According to ωB97M-V/SMD//B3LYP-D4, the first transition state (TS1) for HF2⁻ attack on SiF3-OSi(OH)3 (a cluster representing SiO2) leading to Si–O bond rupture in water (1 further explicit water, etchant at 1 mol/L, associative path; at this point: Si-F forms) has a Si-O Wiberg bond order (bond to the leaving group) of 0.77, an IAO partial charge of the central Si of 2.10 e, a partial charge on the leaving oxygen from intrinsic atomic orbital analysis of -1.02 e and a WBI of the forming Si–F bond of 0.17.
According to ωB97M-V/SMD//B3LYP-D4, the second intermediate in the aqueous cleavage of the Si-O bond of Si(OSiH3)2(OH)-OH (a cluster model of SiO2) by two HF (3 further explicit waters, etchant at 1 mol/L, its parts already together, associative path; at this point: adduct) has a Si-O Wiberg bond order (bond to the leaving group) of 0.42, an IAO partial charge of the central Si of 1.92 e, a partial charge on the leaving oxygen from intrinsic atomic orbital analysis of -0.71 e and a Si-F WBO (newly formed bond) of 0.49.
At the ωB97M-V/SMD//B3LYP-D4 level, the second intermediate in the aqueous cleavage of the Si-O bond of Si(OH)2F-OSi(OH)3 (a cluster model of SiO2) by HF (2 further explicit waters, etchant at 1 mol/L, associative path; at this point: adduct) shows a Si-O Wiberg bond order (bond to the leaving group) of 0.38, an IAO partial charge of the central Si of 1.99 e and a partial charge on the leaving oxygen from intrinsic atomic orbital analysis of -0.86 e.
According to ωB97M-V/SMD//B3LYP-D4, the first intermediate in the aqueous cleavage of the Si-O bond of Si(OSi(OH)3)(OH)2-OSi(OH)3 (a cluster model of SiO2) by HF2⁻ (3 further explicit waters, etchant at 1 mol/L, associative path; at this point: adduct) has a Si-O Wiberg bond order (bond to the leaving group) of 0.67.
At the ωB97M-V/SMD//B3LYP-D4 level, the first transition state in the aqueous cleavage of the Si-O bond of Si(OH)3-OGe(OH)3 (a cluster model of SiGe's oxide) by water (helped by NH3) (3 further explicit waters, etchant at 1 mol/L, associative path; at this point: Si-O forms and H transfer) shows a Si-O Wiberg bond order (bond to the leaving group) of 0.71, an IAO partial charge of the central Si of 1.88 e, a partial charge on the leaving oxygen from intrinsic atomic orbital analysis of -0.98 e and a WBI of the forming Si–O bond of 0.28.
According to ωB97M-V/SMD//B3LYP-D4, the fifth transition state in the aqueous cleavage of the Si-O bond of Si(NH2)2(OH)-OSiH3 (a cluster model of silicon oxynitride) by HF with H3PO4 (3 further explicit waters, etchant at 1 mol/L, its parts already together, associative path; at this point: H transfer) has a Si-O Wiberg bond order (bond to the leaving group) of 0.44, an IAO partial charge of the central Si of 1.84 e and a partial charge on the leaving oxygen from intrinsic atomic orbital analysis of -0.90 e.
At the ωB97M-V/SMD//B3LYP-D4 level, the intermediate in the aqueous cleavage of the Si-O bond of Si(OH)3-OB(OH)2 (a cluster model of borosilicate glass) by water (helped by NH3) (3 further explicit waters, etchant at 1 mol/L, associative path; at this point: adduct) shows a Si-O Wiberg bond order (bond to the leaving group) of 0.48, an IAO partial charge of the central Si of 1.87 e and a partial charge on the leaving oxygen from intrinsic atomic orbital analysis of -0.85 e.
At the ωB97M-V/SMD//B3LYP-D4 level, the intermediate in the aqueous cleavage of the Si-O bond of SiH3-OH by water (helped by H3PO4) (3 further explicit waters, etchant at 1 mol/L, associative path; at this point: adduct) shows a Si-O Wiberg bond order (bond to the leaving group) of 0.38, an IAO partial charge of the central Si of 0.98 e and a partial charge on the leaving oxygen from intrinsic atomic orbital analysis of -0.71 e.
According to ωB97M-V/SMD//B3LYP-D4, the third transition state in the aqueous cleavage of the Si-O bond of SiF3-OSi(OH)3 (a cluster model of SiO2) by HF2⁻ (4 further explicit waters, etchant at 1 mol/L, associative path; at this point: H transfer) has a Si-O Wiberg bond order (bond to the leaving group) of 0.42, an IAO partial charge of the central Si of 2.00 e and a partial charge on the leaving oxygen from intrinsic atomic orbital analysis of -0.92 e.
At the ωB97M-V/SMD//B3LYP-D4 level, the third transition state in the aqueous cleavage of the Si-O bond of Si(CF3)(OH)2-OSiH3 (a cluster model of a low-k film or a silane's monolayer) by HF2⁻ (3 further explicit waters, etchant at 1 mol/L, associative path; at this point: Si-O breaks) shows a Si-O Wiberg bond order (bond to the leaving group) of 0.21, an IAO partial charge of the central Si of 1.79 e and a partial charge on the leaving oxygen from intrinsic atomic orbital analysis of -0.87 e.
According to ωB97M-V/SMD//B3LYP-D4, transition state 2 for aqueous-phase rupture of the Si–O bond by H₂O in a Si(OSiH3)(OH)2-OSiH3 cluster representing SiO2 (2 further explicit waters, in pure water, associative path; at this point: H transfer) has a Si-O Wiberg bond order (bond to the leaving group) of 0.56, an IAO partial charge of the central Si of 1.88 e and a partial charge on the leaving oxygen from intrinsic atomic orbital analysis of -1.05 e.
According to ωB97M-V/SMD//B3LYP-D4, the second intermediate in the aqueous cleavage of the Si-O bond of Si(OSiH3)2(OH)-OH (a cluster model of SiO2) by H3PO4 with H3O⁺ (3 further explicit waters, etchant at 1 mol/L, its parts already together, associative path; at this point: adduct) has a Si-O Wiberg bond order (bond to the leaving group) of 0.33, an IAO partial charge of the central Si of 1.89 e and a partial charge on the leaving oxygen from intrinsic atomic orbital analysis of -0.70 e.